DFT results

[r2SCAN+rVV10] CaSb3S3Br5 (Pm, no. 6), (20-1) surface plane: surface energy = 0.22 J/m²
[optB86b-vdW] Ac3Bi2 (R-3m, no. 166), (0001) surface plane: surface energy = 0.60 J/m²
[r2SCAN meta-GGA] Sr5NiPd2Zn2 (Pnma), (101) surface, no spin: surface energy = 0.57 J/m²
[r2SCAN+rVV10] ordered Bi2Te1.5Se1.5 (R3m, no. 160), (10-17) surface plane: surface energy = 0.48 J/m²
[r2SCAN meta-GGA] ordered OsGe0.5Si0.5 (P21, no. 4), (011) surface plane (remark: may be polar): surface energy = 2.07 J/m²
[r2SCAN meta-GGA] Mg16Zn16OTe31 (Cmm2, no. 35), (010) surface plane: surface energy = 0.33 J/m²
[r2SCAN meta-GGA] Ti2BN (Cmcm, no. 63), (010) surface plane: surface energy = 2.01 J/m²
[r2SCAN+rVV10] TlBa2F5 (Cm), (010) surface: surface energy = 0.43 J/m²
[r2SCAN meta-GGA] Ti4C3N (R-3m, no. 166), (01-18) surface plane: surface energy = 1.66 J/m²
[r2SCAN meta-GGA] La5Co12Al54 (P6/mmm), (0001) surface, no spin: surface energy = 1.53 J/m²
[r2SCAN meta-GGA] NiRhBi4 (P2/m, no. 10), (001) surface plane, no spin: surface energy = 0.74 J/m²
[r2SCAN meta-GGA] ReIr3 (P63/mmc, no. 194), (10-10) surface plane: surface energy = 2.86 J/m²
[r2SCAN meta-GGA] Ti4ON (P-3m1, no. 164), (0001) surface plane: surface energy = 1.78 J/m²
[r2SCAN meta-GGA] ordered Ni2Ge0.5Si0.5 (P21/m, no. 11), (210) surface plane, no spin: surface energy = 1.64 J/m²
[GGA-PBEsol] Pt2Zn (Pmma, no. 51), (201) surface plane: surface energy = 1.77 J/m²
[r2SCAN+rVV10] In2GaAlAs4 (R3m, no. 160), (11-23) surface plane: surface energy = 0.88 J/m²
[r2SCAN meta-GGA] CaCu5V2O12 (C2), (10-1) surface: surface energy = 0.65 J/m²
[r2SCAN+U+rVV10] Bi2CuO4 (P4/ncc), (112) surface: surface energy = 0.81 J/m²
[r2SCAN meta-GGA] perovskite strontium molybdate(IV) (Pm-3m, no. 221), (100) surface plane: surface energy = 1.31 J/m²
[r2SCAN meta-GGA] Ca2Sn5Te8 (P4/mmm, no. 123), (001) surface plane: surface energy = 0.13 J/m²
[r2SCAN meta-GGA] Zr2ON2 (Fddd), (013) surface: surface energy = 1.21 J/m²
[r2SCAN meta-GGA] NbNi4As2 (P42/mnm, no. 136), (111) surface plane, no spin: surface energy = 1.52 J/m²
[r2SCAN meta-GGA] Rb2KHgInTeS3 (P21/c), (11-1) surface: surface energy = 0.21 J/m²
[r2SCAN+U] RhTiVO6 (P42nm, no. 102), (111) surface plane (remark: may be polar): surface energy = 1.39 J/m²
[r2SCAN meta-GGA] Zr7W2Ge2C8 (P63/mmc), (0001) surface: surface energy = 1.27 J/m²
[r2SCAN meta-GGA] Li8Ca5MgSi4N12 (C2/m, no. 12), (001) surface plane: surface energy = 1.09 J/m²
[r2SCAN meta-GGA] La12Ta3ReO28 (Pm), (121) surface (remark: may be polar): surface energy = 1.09 J/m²
[r2SCAN meta-GGA] BaPbSe2 (P21/c, no. 14), (011) surface plane: surface energy = 0.33 J/m²
[r2SCAN meta-GGA] YPt2Cu7Au3 (Imm2, no. 44), (031) surface plane: surface energy = 1.39 J/m²
[r2SCAN meta-GGA] Co5Al4Si (P4/mmm, no. 123), (105) surface plane: surface energy = 2.16 J/m²
[r2SCAN meta-GGA] zinc nitride (Ia-3, no. 206), (111) surface plane: surface energy = 0.86 J/m²
[r2SCAN meta-GGA] Ba3Ca3IrGa2 (P-62m, no. 189), (0001) surface plane: surface energy = 0.51 J/m²